DFT results

Calculations on titanium germanide (TiGe) [Cmcm] with r²SCAN+SOC yield a density of states within about 0.2 eV of the Fermi energy of 0.479 states/eV per atom.
With HSE06+D3(BJ), we obtain for S₅TeZr₃ [P3m1] a density of states within about 0.2 eV of the Fermi energy of 0.159 states/eV per atom, an isotropic shear modulus μ (Hill approximation) of 29.39 GPa, a Young's modulus (Voigt–Reuss–Hill average) of 71.76 GPa, an elastic constant C11 of 127.0 GPa, an elastic constant C12 of 24.60 GPa and an elastic constant C13 of 13.80 GPa.
Calculations on calcium iridium copper carbide (Ca₂IrCuC) [P4/mmm] with DFT (PBEsol) yield a density of states within about 0.2 eV of the Fermi energy of 0.353 states/eV per atom, an isotropic shear modulus μ (Hill approximation) of 44.77 GPa, a Young's modulus (Voigt–Reuss–Hill average) of 113.9 GPa, an elastic constant C11 of 138.2 GPa, an elastic constant C12 of 14.43 GPa and an elastic constant C13 of 26.14 GPa.
Calculations on the Co-Cu-Ti compound CoCuTi₂ [Imm2] with r2SCAN meta-GGA yield a density of states within about 0.2 eV of the Fermi energy of 0.805 states/eV per atom, a mean magnitude of the group velocity on the Fermi surface of 2.080 10⁵ m/s, an isotropic shear modulus μ (Hill approximation) of 31.39 GPa, a Young's modulus (Voigt–Reuss–Hill average) of 88.24 GPa, a Poisson's ratio (Voigt–Reuss–Hill average) of 0.406 and a speed of sound (longitudinal, polycrystalline) of 5.445 km s⁻¹.
With r2SCAN meta-GGA, we obtain for Au5ZnAl2 [Cmmm] a density of states within about 0.2 eV of the Fermi energy of 0.190 states/eV per atom.
With r²SCAN+D3(BJ), we obtain for the Sr-Mg-Zn-Ga compound SrMgZnGa₂ [I4̄m2] (at 2 GPa) a density of states within about 0.2 eV of the Fermi energy of 0.378 states/eV per atom.
With DFT (PBEsol), we obtain for In2Cu [C2/c] a density of states within about 0.2 eV of the Fermi energy of 0.322 states/eV per atom, a ħω_p (directional average) of 7.934 eV and a direction-averaged ρλ of 9.841 10⁻¹⁶ Ω m².
Calculations on manganese gallium silicide (MnGaSi) [I4/mmm] with PBEsol+SOC yield a density of states within about 0.2 eV of the Fermi energy of 0.627 states/eV per atom.
Calculations on Ta2AlCo5 [C222] (+1.2% uniaxial strain along [100]) with optB86b-vdW yield a density of states within about 0.2 eV of the Fermi energy of 0.964 states/eV per atom, a DOS spin polarization near E_F of -26.89 % and a largest on-site spin moment of 0.907 μ_B.
Calculations on the Y-Ru-Al compound Y₅RuAl₄ [P4/mmm] (on the lattice of Sc5RuAl4) with r²SCAN+D3(BJ) yield a density of states within about 0.2 eV of the Fermi energy of 0.260 states/eV per atom.
With TM, we obtain for zirconium tungsten silicide (Zr₃WSi₂) [Fmm2] a density of states within about 0.2 eV of the Fermi energy of 0.595 states/eV per atom.
Calculations on La3Zn2Al [P4/mmm] with HSE06 hybrid DFT yield a density of states within about 0.2 eV of the Fermi energy of 0.882 states/eV per atom.
With optB88-vdW, we obtain for yttrium gallium germanide (YGa₂Ge₂) [I4/mmm] a density of states within about 0.2 eV of the Fermi energy of 0.356 states/eV per atom.
Calculations on the Sc-Nb-Cu compound ScNb₄Cu [P4/mmm] with DFT (PBEsol) yield a density of states within about 0.2 eV of the Fermi energy of 1.028 states/eV per atom, a ħω_p (directional average) of 5.146 eV, an intraband plasma energy for polarisation parallel to the basal plane of 5.842 eV, a c-axis Drude plasma frequency of 3.346 eV, a direction-averaged ρλ of 8.690 10⁻¹⁶ Ω m² and a resistivity–mean free path product in the basal plane of 6.810 10⁻¹⁶ Ω m².
Calculations on titanium hafnium carbide (Ti₂HfC) [P6₃/mmc] (on the lattice of Ti2AlC) with HSE06 hybrid DFT yield a density of states within about 0.2 eV of the Fermi energy of 0.434 states/eV per atom.
Calculations on the Zr-Rh-Pt-Pd compound ZrRhPtPd [Pmmm] with r2SCAN meta-GGA yield a density of states within about 0.2 eV of the Fermi energy of 0.752 states/eV per atom, a mean magnitude of the group velocity on the Fermi surface of 3.435 10⁵ m/s, a ħω_p (directional average) of 4.346 eV and a direction-averaged ρλ of 10.82 10⁻¹⁶ Ω m².